DFT results

crystal  symmetry  system  functional  remark  work function [eV]
CoTi2Si2  P4/mbm, no. 127  (100) slab, 8.8 Å slab  HSEsol  -  4.16
RuPtP  -  (110) film, about 8 Å thick  HSE06  -  4.84
CaNiAgGe  P4/nmm  (100) surface, 7.9 Å film  HSE06  -  3.19
Y2PdGa  P4/mmm, no. 123  (110) slab, 9.9 Å slab  r2SCAN  -  3.45
Pd4Au5  -  (100)-oriented film, ~8 Å thick ({110} of the parent cubic lattice), outermost Au replaced by Zn  r2SCAN  -  4.60
SrRh2  P63/mmc, no. 194  (10-10) slab, 14.0 Å slab  LDA  -  1.97
TiCoP  Pnma, no. 62  (010) slab, 3.5 Å slab  PBEsol  -  4.40
Y4AgZn  P4/mmm, no. 123  (110) slab, 5.0 Å slab  LDA  -  3.32
FePt2Au  R-3m, no. 166  (11-20) slab, 8.3 Å slab  HSE12s  -  4.63
Sr4Au2N  I4/mmm  (100) surface, 7.6 Å film  PBEsol  -  2.59
LaPd4In2  I4/mmm, no. 139  (101) slab, 4.4 Å slab  HSE06  -  4.27
LiNi2Si  -  (110)-oriented film, ~10 Å thick, outermost Li replaced by Cu  HSE06  -  5.01
Mg3Ru2PtSn3  P-62m  (10-10) surface, 12.9 Å film  r2SCAN+SOC  -  4.10
Ag4In  R-3m, no. 166  (0001) slab, 11.7 Å slab  r2SCAN+SOC  -  4.39
Mn3Co5Ni2  P4/mmm, no. 123  (110) slab, 3.4 Å slab  BEEF-vdW  not the ground state  4.64
Cu3SbTe4  Pmn21, no. 31  (110) slab, 11.1 Å slab  r2SCAN+D3(BJ)-ATM  -  5.15